Calculated properties

At the LAK level, the (0001) surface of C40 CrSi2 (space group P6222) (8.4 Å film) (remark: doubtful: it includes the strain energy of another functional's geometry) shows a specific surface energy of 1.9 J m-2.

At the PET-MAD-S 1.6+D3(BJ) (machine-learned potential) level, an isolated sheet of InSe (space group No. 160) (2 layers thick) shows a cleavage energy Ecl of 0.3 J m-2.

At the DFT-r2SCAN level, germanium-site arsenic (As_Ge) (next to 2 Ge and 2 Sn) in SnGe5 (space group No. 44) (+1.6% biaxial strain in the (100) plane (cubic {110}), 20% As substitution) shows a DOS within ~0.4 eV of EF of 0.382 states/eV per atom.

At the DFT-PBEsol level, the (11-20) surface of MnFeNi (space group P3m1) (6.1 Å film) (remark: doubtful) shows a work function φ of 4.5 eV.

At the rev-vdW-DF2 level, GeSb2SeTe3 (space group No. 8) shows an average interlayer spacing of 13.57 angstrom.

At the DFT-PBE level, Ru2RhCoAl4 (space group No. 123) shows an a-axis length of 5.915 angstrom and a lattice parameter c of 2.990 angstrom.

According to DFT (LDA), a (10-10) slab of NiAs-type SnCu (10.9 Å slab) has a work function φ of 4.4 eV.

At the DFT-PBE level, zircon-type BTaO4 shows a static relative permittivity of 15.

At the DFT (LDA) level, a (10-10) slab of 6H-ZnS (space group No. 186) (11.1 Å slab) shows an EA of 4.6 eV. Experimentally, ZnS (phase not stated) has an electron affinity of 3.9 eV (300 K).

According to DFT-PBEsol, carbon-site silicon (Si_C) (site 2 of 4) in HfTa2C3 (space group No. 10) (8.33% Si doping) has a DOS within ~0.4 eV of EF of 0.297 states/eV per atom.

At the DFT-PBE level, a (10-10) slab of hexagonal close-packed Ru (4.7 Å slab) shows a DOS within ~0.2 eV of EF of 1.361 states/eV per atom.

At the HSE06@PBE level, a (11-20) slab of CdHgZn2S4 (space group No. 156) (4.0 Å slab) shows an ionization potential of 6.8 eV.